Calculated properties

Cs2AgRhCl6 [Fm-3m], on the lattice of Cs2KRhCl6 by r²SCAN (remark: without LO-TO splitting) → highest Γ-point phonon frequency 261 cm⁻¹
Cd5ZnS3Se3 [R3, No. 146] by PBEsol (remark: without LO-TO splitting) → highest Γ-point phonon frequency 278 cm⁻¹
ruthenium monosilicide [Immm, No. 71] by PBEsol (remark: without LO-TO splitting) → highest Γ-point phonon frequency 492 cm⁻¹
LiCaZnF6 [P312], on the lattice of LiSrZnF6 by HSE06 (remark: without LO-TO splitting) → highest Γ-point phonon frequency 407 cm⁻¹
Y3Ag4InTe8 [C2/m, No. 12] by MACE-MPA-0 (machine-learned potential) (remark: doubtful; without LO-TO splitting) → highest Γ-point phonon frequency 200 cm⁻¹
Li2Ge [Cmcm, No. 63] by HSE06 (remark: without LO-TO splitting) → highest Γ-point phonon frequency 414 cm⁻¹
Hg2Zn4SeTe5 [P3m1] by PBEsol (remark: without LO-TO splitting) → highest Γ-point phonon frequency 217 cm⁻¹
BeMg2O3 [Imm2, No. 44] by r2SCAN+D3(BJ)-ATM (remark: without LO-TO splitting) → highest Γ-point phonon frequency 739 cm⁻¹
Mg2Zn3Te5 [R3m] by PBEsol (remark: without LO-TO splitting) → highest Γ-point phonon frequency 288 cm⁻¹
HfAuAl [P6_3/mmc, No. 194] by r²SCAN (remark: without LO-TO splitting) → highest Γ-point phonon frequency 331 cm⁻¹
NaFeS3 [R-3, No. 148], under biaxial strain of +1% in the (0001) plane by r²SCAN (remark: without LO-TO splitting) → highest Γ-point phonon frequency 412 cm⁻¹
MgLaNS [P4/mmm, No. 123] by PET-OMat-S+D3(BJ) (machine-learned potential) (remark: without LO-TO splitting) → highest Γ-point phonon frequency 296 cm⁻¹